DFT results

Q: What does rev-vdW-DF2 give for the elementary step Si3H8* → SiH3SiHSiH3* + H* on the Cl-precovered (8.9 per nm²) Si-terminated IrSi(011) surface, axes b < a < c (slab cell with a surface area of 1.57 nm²)?
A: The Si-H separation at the saddle point for the dissociating bond is 1.65 Å, the magnitude of the imaginary frequency at the transition state in the rigid-slab approximation is 64 cm^-1, the Bader charge on the adsorbate in the transition state (net) is 0.16 e and the ZPE difference between transition state and initial state is 0.00 eV.